DFT results

Crystal; Symmetry; Theory; Electron-phonon coupling constant λ; Electronic mean free path ℓ at 300 K [nm]
Ta2Nb2CN; Pm; DFT (r2SCAN); 0.489; 6.400